When the Zn_Ga-Cl_O complex in β-Ga2O3 (space group C2/m) (charge 0, on the O site with 3 Ga at 1.84 to 1.94 Å and the Ga site with 4 O at 1.84 to 1.87 Å, atom: Cl with 2 Ga at 2.34 to 2.35 Å, 1 Zn at 2.35 Å and 5 O at 2.87 to 2.90 Å, part of the defect) is calculated with r2SCAN ΔSCF (remark: such values missed their lab check, which had only other elements), the Cl 2p BE shift referenced to the chlorine-on-oxygen defect with charge +1 is -0.74 eV, the initial-state Cl 2p binding-energy shift with respect to the Cl_O defect with charge +1 is -0.74 eV and the Cl 2p XPS shift due to final-state effects (referenced to chlorine substituting for oxygen in the +1 charge state) is 0.00 eV.

When the Cl_S-C_S complex in molybdenite (MoS2) (space group P6_3/mmc) (2H polytype, at the measured lattice, charge -1, atom: Cl with 3 Mo at 2.56 Å, 1 C at 2.81 Å and 8 S at 3.19 to 3.30 Å, part of the defect) is calculated with r2SCAN ΔSCF (remark: such values missed their lab check, which had only other elements), the Cl 2p BE shift referenced to the chlorine-on-sulfur defect with charge +1 is -1.75 eV, the initial-state Cl 2p binding-energy shift with respect to the Cl_S defect with charge +1 is -1.63 eV and the Cl 2p XPS shift due to final-state effects (referenced to chlorine substituting for sulfur in the +1 charge state) is -0.12 eV.

We ran PBEsol ΔSCF on r2SCAN geometries on the Sc_Zr-Cl_O complex in monoclinic O2Zr (charge 0, on the O site with 3 Zr at 2.05 to 2.16 Å, atom: Cl with 1 Sc at 2.39 Å, 4 Zr at 2.43 to 3.30 Å and 8 O at 2.67 to 3.00 Å, part of the defect) (remark: such values missed their lab check, which had only other elements) and found that its Cl 2p BE shift referenced to the chlorine-on-oxygen defect with charge +1 is -0.33 eV.